- (001) Ag2 Cu1 In4 surface (space group #12), 10.8 Å film: DFT (r2SCAN) nearest-neighbor distance averaged over all atoms 2.678 Å, slab thickness between the outermost nuclei 8.680 Å, shortest nearest-neighbor distance 2.662 Å
- HfSb₂ (hafnium diantimonide) (space group #58), (010) facet, 18.7 Å film: SG4 work function Φ 4.7 eV
- Al1 As1 In2 N2 (space group #44), Sn_In, 1 in 10: hybrid DFT (HSE06) ΔE_sub 1.2 eV
- Re4 Ta2 W1 (space group #12): vdW-DF-cx theoretical band gap 0.0 eV
- pyrite-type PdN2 (space group Pa-3): DFT (PBEsol) volume 10 Å³ per atom
- Ge2 Hf1 Ta1 V2 (space group #99), Ti_Hf, 1 in 4: r²SCAN+D3(BJ)-ATM ΔE_sub 0.2 eV
- Mo2 Ta3 (space group #139): hybrid DFT (HSE06) DOS within ~0.2 eV of EF 0.776 states/eV per atom
- (010) Ba2 Br2 C1 N2 surface (space group #12), 4.6 Å film: DFT (LDA) theoretical minimum direct energy gap 3.675 eV
- Mn1 Nb1 Ru2 (space group #12): DFT (PBEsol) unit-cell parameter a 5.983 Å, lattice parameter b 5.981 Å, c lattice constant 3.183 Å, crystal density 10.21 g cm⁻³, nearest-neighbor distance averaged over all atoms 2.647 Å, average distance between Nb and its 8 nearest neighbours 2.647 Å
- Cu1 Sb2 Yb1, thin film exposing the (100) face, about 13 Å thick, with Y for the outermost Yb: DFT (PBEsol) work function Φ 4.1 eV
- Ba3 O5 V1 (space group #140), Sr_Ba (10-fold site), 1 in 12: DFT (r2SCAN) cell spin magnetic moment 4 Bohr magnetons, maximum atom-resolved spin moment 0.738 Bohr magnetons
- Hf2PtGa2 (space group C2/m), Zr substituting for Hf (10-fold site), 1 in 12: SOGGA11 (remark: doubtful: it includes the strain energy of another functional's geometry) ΔE_sub -0.2 eV
- Pt2 Sc1 Zn1 (space group #194), Sc_Pt (q = 0), 32-atom cell, from the pure elements: PET-MAD-S 1.6 (machine-learned potential) formation energy E_f 0.7 eV
- Ge2 Ni6 Si2 Ti1 (space group #38): r²SCAN-L DOS within ~0.4 eV of EF 0.572 states/eV per atom
- (100) Co4 Ge4 Sc1 Sn2 surface (space group #121), 9.7 Å film: DFT (PBEsol) work function Φ 4.6 eV
- Pd4Cu5 (space group Immm), neutral Pd vacancy, 27-atom cell: hybrid DFT (HSE06) DOS within ~0.4 eV of EF 0.268 states/eV per atom